Computed values

Formula; Symmetry; Functional; Calculated smallest direct gap [eV]
NH3Se2Br2; P-1; r²SCAN+D4; 1.10
Ba2TeO3; Imm2; HSE06; 1.35